Calculated properties

Si(100)-(2×1) with every dimer capped by one OH and one H, the OH groups aligned on one side of the row, Ti atom (bonded to 4 I, and to O of the surface) of intact adsorbed TiI4, coverage 0.85 per nm² by r²SCAN+rVV10 (remark: the surface is metastable, as it has a lower form) → minimum Ti–I bond length 2.58 Å, distance from Ti to its farthest bonded I neighbor 2.62 Å, Ti–O bond length to the surface 2.20 Å, height relative to the topmost heavy atom of the surface before adsorption 2.0 Å
GaP (F-43m), H_i at the 30° Ga-core Shockley partial, Burgers vector 1/6⟨112⟩, line along ⟨110⟩, glide plane (111), core structure: glide set, with its core atoms paired along the line, one defect per 15.4 Å of line by dielectric-dependent r²SCAN hybrid on r²SCAN geometries (remark: the same calculation in r2SCAN missed its lab check in Si; includes the potential of a charged line, which depends on the cell) → defect–dislocation interaction energy at defect charge q = +1, with attraction counted as positive 1.69 eV
*WF6 + *Al → *WF5 + *AlF on W(110) by harmonic transition-state theory on RPBE//rev-vdW-DF2 (remark: an adsorbed state has a lower form, perhaps behind a barrier; the saddle is only one stage's, and another may be higher; DFT didn't follow the whole path) → base-10 logarithm of the per-site forward rate constant in s⁻¹ at 200 °C and unit coverages 11.1, base-10 logarithm of the per-site forward rate constant in s⁻¹ at 300 °C and unit coverages 11.3, base-10 logarithm of the per-site forward rate constant in s⁻¹ at 400 °C and unit coverages 11.5
zinc blende SiGe, osmium substituting for silicon, an ordered alloy, charge 0, atom: Ge with 1 Os at 2.38 Å and 3 Si at 2.41 to 2.42 Å, 2.4 Å from the defect by HSE06 ΔSCF on r²SCAN geometries (remark: such values missed their lab check; metastable, as the same atoms form a lower defect; one k-point can split like atoms by about 0.3 eV) → EB(Ge 2p) − EB(Ge 2p, perfect crystal) -0.26 eV
conversion of adsorbed Ru(acac)3 into adsorbed Ru(CH3C(O)CHC(CH2)O)(acac)2 plus adsorbed H on Ru(0001) covered beforehand with 5.7 NH per nm², 1.59 nm² cell, acac: acetylacetonate by harmonic transition-state theory on r²SCAN+rVV10//rev-vdW-DF2 (remark: the same calculation in rev-vdW-DF2 missed its lab check on clean surfaces' barriers; any barrier to entering the layer is left out; may be too fast, as any rise to the separated fragments isn't counted) → log10 of the reactive sticking coefficient at 300 °C, neglecting site blocking by the layer 0.0
clean (110) facet of RuAl, ordered monolayer of the alcohol C12H26O (R-OH → RO* + ½ H2, R = dodecyl), 3.19 molecules per nm², 2 per cell by optB88-vdW on rev-vdW-DF2 geometries (remark: not checked against measurements; r2SCAN+rVV10's magnetism here may be an artefact; noisy by about 0.05 eV) → substrate work function before coating 4.92 eV
the reaction SiH3N(CH3)2* → SiH2N(CH3)2* + H* on Si-terminated Mo3Si(110) precovered with 14.8 F per nm², 1.35 nm² cell by RPBE//rev-vdW-DF2 (remark: the surface itself rearranges; the layer rearranges into a lower form than its reference; an adsorbed state may be short-lived; it may split as it lands; counts from the reactant's rearranged layer; the top may be too high, as its layer is in a higher form than the reactant's; may include a further rebuilding of the surface; the saddle is mainly another motion than the bond's breaking; the reactant is unbound in this method, so this means little) → activation energy (Ea) relative to the adsorbed reactant state 1.17 eV
dissociation of adsorbed CH3N to adsorbed CH2N and H on Sc/Si-terminated ScSi(010) (unit cell with c < a < b) by r²SCAN+rVV10//rev-vdW-DF2 (remark: the same calculation in rev-vdW-DF2 missed its lab check) → activation energy (Ea) relative to the adsorbed reactant state 0.77 eV
non-crystalline In–Ga–Zn oxide with [In]:[Ga]:[Zn] = 1:3:2, O atom (bonded to 2 Ga and 1 Zn; 3.84 Å from the defect) at an O vacancy (charge +2; the missing O was bonded to 2 Ga and 1 Zn; nearest metals Ga at 1.9 Å, Zn at 2.6 Å, Ga at 2.6 Å, Ga at 3.3 Å and Zn at 3.4 Å) by DFT-r2SCAN (remark: such values missed their lab check; a learned potential made the glass; the sign means little, as η is near 1) → C_Q(¹⁷O) -3.95 MHz, ηQ 0.91
N diffusion into the Si-terminated (112) surface of tetragonal MoSi2, 1.2 N atoms/nm², from its most stable site up to 2.15 Å deep to that 2.15 to 4.3 Å deep by RPBE on rescaled rev-vdW-DF2 geometries (remark: not checked against measurements; not the effective barrier, as the route passes a lower minimum that would trap the atom) → saddle-point energy relative to the initial site, ZPE not included 1.29 eV
rearranged form of bare β-Ga2O3(010), recoil ejection of Ga from the surface, kick 25° from the outward normal at a random open azimuth to the Ga atom, which has 4 Ga-O bonds to the surface and lies 0.29 Å below the highest atom, 1.37 nm² cell at 0 K, one trajectory after a recoil of 15.52 eV by r²SCAN molecular dynamics → backward pull on the Ga atom 9.76 fs into the trajectory 4.78 eV/Å, backward pull on the Ga atom 19.12 fs into the trajectory 4.49 eV/Å, backward pull on the Ga atom 29.64 fs into the trajectory 2.92 eV/Å, backward pull on the Ga atom 41.08 fs into the trajectory 1.37 eV/Å, backward pull on the Ga atom 55.33 fs into the trajectory 1.64 eV/Å, backward pull on the Ga atom 68.4 fs into the trajectory 1.51 eV/Å
alpha-quartz SiO2 (P3221), C on O's site next to interstitial Li, charge -1, atom: Li with 4 O at 1.76 to 2.19 Å, part of the defect by DFT-r2SCAN → ground-state Bader charge of Li 0.86 e
Al2O3-on-GaN heterostructure with (0001) substrate orientation, O atom (bonded to 2 Al at 1.75 to 1.85 Å and 1 Ga at 1.96 Å; 3.9 Å from the defect's centre; 1.1 Å into the amorphous Al2O3 from the interface at the Ga face (0001) of GaN) at an N vacancy (charge +3; 1.5 Å into the GaN from the interface at the Ga face (0001) of GaN) in a stack by PBEsol ΔSCF on HSE06 geometries (remark: atoms' shifts narrowly missed their lab check; one small model of the interface; the glass has partly ordered; includes a wider rearrangement of the stack; atoms move off their sites) → O 1s core-level shift with respect to the mean binding energy in the interior of a-Al2O3 without the defect 0.72 eV, O 1s initial-state shift with respect to the average binding energy in the interior of the amorphous Al2O3 without the defect 1.31 eV, final-state term in ΔEB(O 1s), taking the interior mean of the defect-free amorphous Al2O3 as zero -0.59 eV
indium gallium oxide (amorphous, 3 In per 1 Ga), O atom (bonded to 2 In and 1 Ga; 2.57 Å from the defect) (the lower in shift of 2 such) at interstitial H (charge +1; as a hydroxyl; nearest metals In at 2.7 Å, In at 2.7 Å, In at 2.8 Å, Ga at 3.1 Å and In at 3.5 Å) by DFT-r2SCAN (remark: not checked against measurements; a learned potential made the glass; without the cell's charged background, about 0.2 eV higher per unit of positive charge; with the core hole its sign may differ) → initial-state oxygen 1s core-electron binding energy minus its mean value in the film without defects 0.00 eV, ΔEB(O 1s, initial state) with respect to the same site in the defect-free cell 0.13 eV
aqueous equilibrium [Pt(H2O)4]²⁺ + C10H12N2O8⁴⁻ ⇌ [Pt(C10H12N2O8)]²⁻ + 4 H2O, ligand, in any protonation state: ethylenediaminetetraacetate by ωB97M-V/SMD//B3LYP-D4 with no outer waters (remark: this method missed its lab check; the method's mean absolute error on like measurements is 9.3 log units) → common logarithm of the equilibrium binding constant at 25 °C 58.0, standard Gibbs free energy of reaction at 25 °C -331.0 kJ mol⁻¹
the gas-phase protolysis ReCl5 + HI → ReCl4I + HCl by transition-state theory with Eckart tunneling on CCSD(T)//ωB97X-D3(BJ) (ωB97X-V for some structures) (remark: the same calculation in ωB97M-V missed its lab check on rates; strong spin-orbit coupling is left out; its basis overbinds saddles with such heavy atoms, so the barrier is probably too low) → log₁₀ of the rate coefficient in cm³ molecule⁻¹ s⁻¹ at 100 °C in the high-pressure limit -15.3, log₁₀ of the rate coefficient in cm³ molecule⁻¹ s⁻¹ at 200 °C in the high-pressure limit -14.8, log₁₀ of the rate coefficient in cm³ molecule⁻¹ s⁻¹ at 300 °C in the high-pressure limit -14.4, log₁₀ of the rate coefficient in cm³ molecule⁻¹ s⁻¹ at 400 °C in the high-pressure limit -14.2
cyclo[CH2CH2CHCHCHCHCHCH] adsorbed on Al/Cu-terminated η2-CuAl(001) (axes b < c < a) by rev-vdW-DF2 → vibrational zero-point energy change accompanying adsorption 0 eV, q_ads (Bader) -1.44 e, ΔWF on adsorption, 1.23 nm² per adsorbate -0.24 eV, highest-frequency harmonic mode of the adsorbate 3041 cm^-1
Si–Si bond cleavage in the silicon cluster model SiH3-SiH3 by OH⁻ in aqueous solution, 2 further explicit waters, etchant at 1 mol/L, associative path by r²SCAN-D4/SMD//B3LYP-D4 (remark: this method missed its lab check; the change with temperature is unreliable) → log10 k (Eyring, per bond, k in s⁻¹, 80 °C, 1 M etchant) 6.0
a Si vacancy near the interface of HfO2/SiO2 on Si0.75Ge0.25(001) strained to Si, 4.5 Å into the Si0.75Ge0.25 from interface 4, the lower (001) face of Si0.75Ge0.25 against SiO2, at a site bonded to 1 Ge + 3 Si by HISS (remark: one site in one model; shallow levels aren't counted; includes a wider rearrangement of the stack) → q(EF = E_VBM), Si0.75Ge0.25 1 e, equilibrium charge state with EF at the conduction band edge of Si0.75Ge0.25 -2 e
the aqueous cleavage of the Si-C bond of SiF3-CH2CH2SiH3 (a cluster model of SiC or SiCO) by OH⁻, 3 further explicit waters, etchant at 1 mol/L, associative path by DLPNO-CCSD(T)/CBS//B3LYP-D4 plus ωB97M-V/SMD solvation (remark: this method missed its lab check; no saddle was found, so a constrained structure stands in for it) → G_rel of the Si–O bond-forming, H-transfer transition state TS1 (25 °C, zero at separated reactants) 37.9 kJ mol⁻¹
4H-SiC, defect pair of magnesium substituting for silicon and nitrogen substituting for carbon, 4H polytype, charge +1, spin 1, on the hexagonal site of C and the quasi-cubic site of Si, about Cs symmetry, nucleus: Mg with 1 N at 2.04 Å and 3 C at 2.13 to 2.14 Å, part of the defect, 2.13 Å from the atom with the most spin by PBEsol on HSE06 geometries → magnesium-25 quadrupole coupling constant eQV_zz/h -5.27 MHz, N↑ − N↓ in the atom's Voronoi cell 0.080 electrons
HO2⁻ attack on the Ta-N bond of TaO(OH)2-NHTaO(OH)2 in water, with the O-O bond of HO2⁻ kept intact (cluster model of an oxidised Ta nitride surface), 3 further explicit waters, etchant at 1 mol/L, a path on which the metal first binds the new group by LC-ωPBE-D3(BJ)/SMD//B3LYP-D4 (remark: this method missed its lab check; the change with temperature is unreliable; the metal has fewer neighbors than in many solids, so may react far more easily than its film; the metal may hold too few waters; ωB97M-V's barriers on metals are below measured ones; forms with a further bridge, which can be much lower, were left out) → log10 k (Eyring, per bond, k in s⁻¹, 80 °C, 1 M etchant) 2.6
CdI2-type HfS2, manganese substituting for hafnium by r²SCAN+rVV10 → QTAIM charge of the Mn atom with the defect in the 0 charge state 1.37 e, QTAIM charge of the Mn atom with the defect in the -1 charge state 1.35 e
an extra Ir atom in amorphous La2Hf2O7, charge -1, Fermi level at mid-gap, mean over cells' lowest sites by DFT-r2SCAN (remark: not checked against measurements; a learned potential made the glass) → solution energy referenced to bulk Ir 3.23 eV, solution energy (atomic Ir reference) -3.87 eV